Calculated properties

Ca3Ce2HfN6 (space group C2/m) / r²SCAN shifted to the HSE06 gap / calculated onset above band gap 0.00 eV / onset of direct absorption at 10 per μm 2.51 eV / direct absorption at 589 nm 0.00 per μm / efficiency of an ideal solar cell 0.5 μm thick by direct absorption 17.6 %
NiRhTaO6 (space group P42nm) / r²SCAN+U shifted to the HSE06 gap / calculated onset above band gap 0.00 eV / onset of direct absorption at 10 per μm 1.19 eV / direct absorption at 589 nm 46 per μm / efficiency of an ideal solar cell 0.5 μm thick by direct absorption 33.5 %